First-principles data

[DFT (r2SCAN)] LaTc3O12 (space group R3c): electron density-of-states effective mass = 6.2 m_e, conduction-band effective DOS at 300 K = 3.9e+20 cm⁻³, ΔE to next CB = 0.00 eV, hole eff. mass = 24 m_e, m*_DOS,h = 22 m_e, hole effective density of states (Nv) at 300 K = 2.5e+21 cm⁻³
[r2SCAN+U+rVV10] Fr4FeSbCl12 (space group P4/mmm, #123): electron density-of-states effective mass = 1.6 m_e, conduction-band effective DOS at 300 K = 5.3e+19 cm⁻³, gap to the next-higher conduction band in the same spin channel = 0.22 eV, hole eff. mass = 3.5 m_e, m*_DOS,h = 4.1 m_e, hole effective density of states (Nv) at 300 K = 2.1e+20 cm⁻³
[r2SCAN+rVV10] Pb3SnTe4 (space group Pmn21, #31): electron density-of-states effective mass = 1.5 m_e, conduction-band effective DOS at 300 K = 4.8e+19 cm⁻³, ΔE to next CB = 0.00 eV, hole eff. mass = 0.40 m_e, m*_DOS,h = 1.4 m_e, hole effective density of states (Nv) at 300 K = 4.1e+19 cm⁻³
[DFT (r2SCAN)] NpPS4 (space group I41/acd, #142): electron density-of-states effective mass = 7.8 m_e, conduction-band effective DOS at 300 K = 5.4e+20 cm⁻³, gap to the next-higher conduction band in the same spin channel = 0.00 eV, m*_DOS,h = 12 m_e, hole effective density of states (Nv) at 300 K = 9.9e+20 cm⁻³, E(VB) − E(VB−1) in the spin channel of the valence-band maximum = 0.00 eV